1. ordered Sn0.5Si0.5O2 [C2/m]: DFT (PBEsol) (remark: without LO-TO splitting) highest phonon wavenumber at q = 0 (without LO–TO splitting) 1141 1/cm
2. Li2TiWO6 [R3]: PW91 (remark: without LO-TO splitting) highest phonon wavenumber at q = 0 (without LO–TO splitting) 815 1/cm
3. AgGaSSe, ultrathin sheet, with the lattice vectors of InGaSSe: DFT (PBE) (remark: without LO-TO splitting) highest phonon wavenumber at q = 0 (without LO–TO splitting) 291 1/cm
4. InAlO3 [R-3c]: DFT (PBEsol) (remark: without LO-TO splitting) highest phonon wavenumber at q = 0 (without LO–TO splitting) 700 1/cm
5. GaAl3As4 [Amm2], +2.4% biaxial strain in the (100) plane: DFT (PBE) (remark: without LO-TO splitting) highest phonon wavenumber at q = 0 (without LO–TO splitting) 359 1/cm
6. CsRbPbCl6 [F-43m]: DFT-LDA (remark: without LO-TO splitting) highest phonon wavenumber at q = 0 (without LO–TO splitting) 275 1/cm
7. MnPtP [F-43m]: PET-OMat-S (machine-learned potential) (remark: without LO-TO splitting) highest phonon wavenumber at q = 0 (without LO–TO splitting) 213 1/cm
8. TiCu [P4/nmm], -4.5% biaxial strain parallel to (001): EAM (force field) (remark: without LO-TO splitting) highest phonon wavenumber at q = 0 (without LO–TO splitting) 283 1/cm